- In3Al4Sb7 (space group R3m): r²SCAN+D3(BJ)-ATM mean atomic volume 31.4 Å³/atom